Computed values

MgZnS2 (Pna21), (100) surface, ending in MgZnS2 over MgZnS2
functional: r2SCAN
specific surface energy: 0.6 J/m²